| Crystal | Space group | System | Method | Calculated smallest direct gap [eV] |
|---|---|---|---|---|
| rhombohedral BiFeO<sub>3</sub> | No. 161 | +1.2% biaxial strain in the (0001) plane | WC | 0.820 |
| Na2GeO3 | Cmc21 | - | LDA | 3.547 |
| Sc<sub>3</sub>InAlN<sub>5</sub> | No. 160 | +3% biaxial strain in the (0001) plane | optB88-vdW | 1.590 |
| B<sub>2</sub>NP | No. 160 | -1% biaxial strain in the (0001) plane | HSE03 | 2.119 |
| RuAs<sub>4</sub> | No. 2 | - | PBE | 0.685 |
| GeSi<sub>2</sub>O<sub>6</sub> | No. 21 | - | HSE06@PBE | 6.621 |
| In<sub>2</sub>GaAs<sub>3</sub> | No. 156 | on the lattice of In2GaP3 | HSE06 | 0.788 |
| InScO<sub>3</sub> | No. 160 | on the lattice of InAlO3 | PBEsol | 3.267 |
| diamond-cubic Ge | No. 227 | - | HSE06 | 0.290 |
| gahnite (ZnAl<sub>2</sub>O<sub>4</sub>) | - | - | HSE06 | 5.681 |
| Cs<sub>4</sub>Au<sub>6</sub>S<sub>5</sub> | No. 157 | +0.5% uniaxial strain along [0001] | HSE06@PBE | 3.159 |
| WSeTe | - | sheet | HSE06 | 1.820 |